Computed values

| Crystal | Symmetry | System | Functional | Remark | Substitution energy [eV] |
|---|---|---|---|---|---|
| zinc-blende SiGe | - | point defect Sb(Ge), on 1 of 16 sublattice sites | PET-OMat-S (machine-learned potential) | - | 0.74 |
| SnPbSSe | Pmm2 | point defect Bi(Se), on 1 of 8 sublattice sites | PBEsol | doubtful: it includes the strain energy of another functional's geometry | 1.73 |
| cristobalite-type BPO4 | I-4 | point defect Sn(P), on 1 of 5 sublattice sites | SevenNet-l3i5 (machine-learned potential) | - | 5.46 |
| Ge3Si2C | P3m1 | point defect Al(Ge) (next to 3 Ge and 1 Si), on 1 of 12 sublattice sites | PBEsol | - | 0.34 |
| NbNiSi | F-43m | Zr substituting for Nb, 1 in 8 | PBEsol | doubtful: it includes the strain energy of another functional's geometry | -1.47 |
| InGa2N3 | Cm | Cd substituting for In (site 1 of 2), 1 in 4 | PET-OMat-S (machine-learned potential) | - | 1.80 |
| SnZnAu2Te4 | I-42m | point defect Bi(Sn), on 1 of 4 sublattice sites | PBEsol | - | 0.56 |
| TiSiO4 | F-43m | point defect Sb(Si), on 1 of 4 sublattice sites | PET-OMat-S+D3(BJ) (machine-learned potential) | - | 5.91 |
| Pd2SiGe | Pmc21 | point defect Ga(Si), on 1 of 8 sublattice sites | PET-OMat-S (machine-learned potential) | - | -0.40 |
| Hg3Li | P63/mmc | point defect Ag(Li), +1.2% biaxial strain in the (0001) plane, 1/6 doping | PBEsol | - | 1.17 |
| TiZrHf2N4 | P-1 | point defect O(N) (next to 3 Hf, 1 Ti and 2 Zr), on 1 of 16 sublattice sites | PBEsol | - | -1.29 |
| Zn2SeTe | P-4m2 | point defect Sb(Te), on 1 of 8 sublattice sites | PBEsol | - | 1.61 |
| MoTaS4 | P-3m1 | point defect Sb(S) (site 1 of 4), on 1 of 24 sublattice sites | PBE+D3(BJ) | - | 2.12 |
| SnSi5C6 | P3m1 | point defect Al(Si) (site 1 of 5), on 1 of 15 sublattice sites | PBE | - | 0.98 |
| Ge3Si4 | Imm2 | point defect As(Si) (site 6 of 8), on 1 of 16 sublattice sites | r2SCAN | doubtful: it includes the strain energy of another functional's geometry | 0.55 |
| TaSiC2 | P3m1 | vanadium substituting for Ta, on 1 of 9 sublattice sites | PET-OMat-S (machine-learned potential) | - | -0.01 |